Computed values

r²SCAN+rVV10 run on an SnS-type monolayer of SnSe, at -4% biaxial strain, uniform polarization reversal at fixed lattice, s is the path length over all atoms (remark: not checked against measurements) finished: ΔE(s = 0 → 0.06 Å) = 2.8 meV per 4-atom cell, ΔE(s = 0 → 0.14 Å) = 10.6 meV per 4-atom cell, ΔE(s = 0 → 0.21 Å) = 18.4 meV per 4-atom cell, ΔE(s = 0 → 0.27 Å) = 21.2 meV per 4-atom cell, ΔE(s = 0 → 0.34 Å) = 21.2 meV per 4-atom cell